DFT results

HSE06 run on Pb2ZrTaO6 [Fm-3m, #225] finished: bulk modulus = 187 GPa
PBEsol run on ScSb2 [P4/nmm, #129] finished: bulk modulus = 73 GPa
PBEsol run on Mn4Pd3Ni [I4/mmm, #139] finished: bulk modulus = 157 GPa
PET-OMat-S (machine-learned potential) run on Ru2NiSn3 [Cmmm, #65] finished: bulk modulus = 136 GPa
r2SCAN+rVV10 run on gallium dibromide [P-3m1, #164] finished: bulk modulus = 24 GPa
HISS run on Mo7Ru [Im-3m], on the lattice of V7Ru finished: bulk modulus = 559 GPa
PBEsol run on Ni4InSn2Sb [Pmm2, #25] finished: bulk modulus = 125 GPa
r2SCAN run on CsMg3CdP3 [Pmm2, #25] finished: bulk modulus = 33 GPa
SevenNet-l3i5 (machine-learned potential) run on Cd2Sn3O8 [C2/m] finished: bulk modulus = 100 GPa
LDA run on InSeBr [P63mc] (remark: doubtful: the cell is unstable against strain in DFT) finished: bulk modulus = 28 GPa
MACE-MPA-0 (machine-learned potential) run on Ta5Cr [P-3m1] finished: bulk modulus = 209 GPa
PET-OMat-S (machine-learned potential) run on BaCoRh4P2 [Immm] finished: bulk modulus = 135 GPa
r2SCAN run on MoCr2AlC2 [P6_3/mmc, #194] finished: bulk modulus = 163 GPa
MACE-MPA-0 (machine-learned potential) run on MoAl3 [P63/mmc] finished: bulk modulus = 171 GPa
PET-OMat-S (machine-learned potential) run on LiTiRhPb [F-43m], on the lattice of LiZrRhPb finished: bulk modulus = 82 GPa
r2SCAN run on VPd5Si [P4/mmm, #123], at the lattice parameters of TiPd5Si finished: bulk modulus = 177 GPa
r2SCAN run on CaPb3 [Pm-3m, #221] finished: bulk modulus = 42 GPa
r2SCAN run on Pt2AgIn4 [R-3m, #166] finished: bulk modulus = 85 GPa
PET-OMat-S (machine-learned potential) run on Pt3Au2Ga2 [R-3m] finished: bulk modulus = 143 GPa
r2SCAN run on Ni5CdP [P4/mmm, #123] finished: bulk modulus = 182 GPa
EAM (force field) run on Fe7Pt [Cmmm] finished: bulk modulus = 188 GPa
PET-MAD-S 1.6 (machine-learned potential) run on Ti2PSn [P63/mmc] finished: bulk modulus = 108 GPa
PET-OMat-S (machine-learned potential) run on Ru3CoNi4 [P4/mmm, #123] finished: bulk modulus = 224 GPa
PBEsol run on K2HfTaO6 [P4/mmm] finished: bulk modulus = 172 GPa
HSE06 run on CaYPt2Ga [Imm2, #44] finished: bulk modulus = 98 GPa
PET-OMat-S (machine-learned potential) run on Ta2Ge [I4/mmm, #139] finished: bulk modulus = 183 GPa
MACE-MPA-0 (machine-learned potential) run on PtCo2PdNi4 [Pmmm, #47] finished: bulk modulus = 203 GPa
r2SCAN run on Ag8Ge [I4/mmm], on the lattice of Pd8Ge finished: bulk modulus = 224 GPa
rev-vdW-DF2 run on BaBi2O4 [R-3m] finished: bulk modulus = 57 GPa
PET-MAD-S 1.6 (machine-learned potential) run on Ba2BiVN4 [P4mm] finished: bulk modulus = 90 GPa
LDA run on Al3PAs2 [I-4m2] finished: bulk modulus = 79 GPa
HSE06 run on Ca2SnTe3 [P-3m1] finished: bulk modulus = 41 GPa